Simulation summary

r2SCAN+rVV10 predicts that gallium-doped wurtzite Al0.75Sc0.25N (25% of cation sites) (0 GPa, one Al24Sc12Ga12N48 quasirandom supercell, spatially uniform +P to −P switching through P6_3/mmc) has a V‡ per cation site of 21.80 Å³, a c/a ratio at the transition state of 1.279 and a calculated VBM–CBM gap (at the transition state) of 2.4 eV.
r2SCAN+rVV10 gives Y,Ce-codoped polar orthorhombic (Pca2_1) HfO2 with Y on 6.25% and Ce on 3.12% of the cation sites and compensating vacancies on 1.56% of the O sites (zero external stress, single Hf29Y2CeO63 SQS cell, concerted ferroelectric switching via tetragonal geometry) a V‡ per cation site of 33.63 Å³ and a calculated VBM–CBM gap (at the transition state) of 2.5 eV.